Calculated properties

crystal, symmetry, case, functional, angle between two O–Ge bonds at the central oxygen atom [deg]
diamond-cubic Ge, Fd-3m, "Ga on Ge's site next to interstitial O, at the measured lattice, charge -1, C1 but nearly Cs symmetry, atom: the defect's O, with 2 Ge as neighbours", r2SCAN, 131